Simulation summary

With HSE06, we obtain for In replacing Pb (In(Pb)) in B1 lead(II) sulfide a nearest-neighbor In-S distance (charge state +1) of 2.65 Å, an off-centre displacement of the In atom at charge +1 of 0.00 Å, a nearest-neighbor In-S distance (charge state -1) of 3.07 Å and an off-centre displacement of the In atom at charge -1 of 0.01 Å.